crystal & space group & case & method & result \\
\hline
Pb3Sn3SSe5 & P3m1 & - & DFT-PBEsol & calculated gap between filled and empty levels 0.034 eV \\
Sb$_4$Se$_3$ & R$\bar{3}$m & - & r2SCAN+D4 & calculated gap between filled and empty levels 0.000 eV \\
Co$_3$C$_2$Se$_2$O$_{10}$ & C2/m & substitutional iron impurity at the cobalt site (site 1 of 2), 1 out of 6 & PBEsol0 & calculated gap between filled and empty levels 3.069 eV; net spin moment of the cell 19 μB; largest spin moment on one atom 3.574 μB \\
zinc-blende gallium(III) arsenide & F$\bar{4}$3m & substitutional antimony impurity at the gallium site, 12.5% Sb doping & PBE0 & calculated gap between filled and empty levels 0.000 eV \\
Zn6S5Te & R3 & neutral Zn vacancy (site 2 of 4), 24-atom cell & r2SCAN+D4 & calculated gap between filled and empty levels 0.000 eV \\
PbBrI & R-3m & neutral Pb interstitial, 24-atom cell & DD-RSH-CAM & calculated gap between filled and empty levels 1.615 eV \\
SrSiO3 & Pm-3m & Ir substituting for Sr, 1 in 8 & rev-vdW-DF2 & calculated gap between filled and empty levels 0.554 eV \\
ordered Ta$_{0.25}$Nb$_{0.75}$N & Amm2 & neutral tantalum on the niobium site (site 2 of 3), 24 atoms/cell & HSEsol & calculated gap between filled and empty levels 0.000 eV \\
BaGe$_2$As$_2$ & P4$_2$mc & - & PBEsol+D3(BJ) & calculated gap between filled and empty levels 0.000 eV \\
potassium hexafluoroiridate(IV) & P$\bar{3}$m1 & neutral interstitial fluorine, 27 atoms/cell & GW (G0W0@r2SCAN) & calculated gap between filled and empty levels 3.659 eV \\
CdSnZn2O4 & Pm & In substituting for Cd, 1 in 4 & HSE06+D3(BJ) & calculated gap between filled and empty levels 0.000 eV \\
Sb$_4$S$_3$SeTe$_2$ & R3m & substitutional iodine impurity at the sulfur site (site 2 of 3), 16.7% I doping & HSE06+D3(BJ) & calculated gap between filled and empty levels 0.000 eV; largest spin moment on one atom 0.197 μB \\
InGa$_5$P$_3$As$_3$ & Pmm2 & neutral arsenic on the gallium site (next to 4 As), 24 atoms/cell & sX-LDA & calculated gap between filled and empty levels 0.165 eV \\
dimagnesium silicate & Fd$\bar{3}$m & substitutional iridium impurity at the magnesium site, 1 out of 8 & DD-r2SCANH & calculated gap between filled and empty levels 3.452 eV; net spin moment of the cell 1 μB; largest spin moment on one atom 0.710 μB \\
Ga$_6$P$_4$AsSb & Pm & neutral vacancy on the phosphorus sublattice (site 4 of 4), 24 atoms/cell & DFT (r2SCAN) & calculated gap between filled and empty levels 0.000 eV \\
aluminium oxide & P2$_1$/c & substitutional phosphorus impurity at the oxygen site (site 1 of 3), 4.17% P doping & evGW0@r2SCAN & calculated gap between filled and empty levels 2.153 eV \\
SrGa$_4$O$_7$ & Pmn2$_1$ & neutral vacancy on the gallium sublattice (site 1 of 2), 48 atoms/cell & hybrid DFT (HSE06) & calculated gap between filled and empty levels 2.711 eV; net spin moment of the cell 1 μB; largest spin moment on one atom 0.793 μB \\
2H-tungsten telluride & P6$_3$/mmc & substitutional germanium impurity at the tungsten site, 1 out of 8 & rVV10 & calculated gap between filled and empty levels 0.000 eV \\
NaBiZr$_2$O$_6$ & R3 & substitutional nitrogen impurity at the oxygen site (4-fold site), 1 out of 18 & r2SCAN+D3(BJ) & calculated gap between filled and empty levels 1.238 eV \\
ZrGe2O6 & C2/c & V substituting for Zr, 1 in 4 & DD-RSH-CAM & calculated gap between filled and empty levels 6.302 eV; net spin moment of the cell 1 μB; largest spin moment on one atom 0.864 μB \\
Nb$_2$Mn$_3$Ir & P6$_3$/mmc & - & hybrid DFT (HSE06) & calculated gap between filled and empty levels 0.000 eV \\
In$_6$GaN$_7$ & I$\bar{4}$m2 & substitutional arsenic impurity at the nitrogen site (site 1 of 4), 7.14% As doping & hybrid DFT (HSE06) & calculated gap between filled and empty levels 0.104 eV \\
Ba2V3O9 & P21 & - & M08-SO & calculated gap between filled and empty levels 6.940 eV; largest spin moment on one atom 1.072 μB \\
tetragonal Br4Cs2I2Pd & I4/mmm, No. 139 & point defect Te_{Br}, 1 in 16 & DFT (r2SCAN) & calculated gap between filled and empty levels 0.000 eV \\